DFT results

HfCo₄Al₈ (I4/mmm, no. 139) by DFT-r2SCAN → perceptual lightness L* 73, colour parameter a* 3, b* 2, chroma C* 4
ordered HgTe₀.₅S₀.₅ (P4̄m2, no. 115) by r2SCAN+rVV10 → perceptual lightness L* 63, colour parameter a* 1, b* 2, chroma C* 2
CaYNi₂As₂ (P3̄m1, no. 164) by DFT-r2SCAN → perceptual lightness L* 72, colour parameter a* -12, b* 13, chroma C* 18
LaPt₂In (R3̄m, no. 166) by DFT-r2SCAN → perceptual lightness L* 75, colour parameter a* 2, b* 2, chroma C* 3